Computed values

## CHNC/Pt(111) adsorption system
rev-vdW-DF2 results
shortest bond from adsorbate C to surface Pt: 1.99 Å
longest C-N bond length within the adsorbate: 1.36 Å
C-H bond length within the adsorbate: 1.10 Å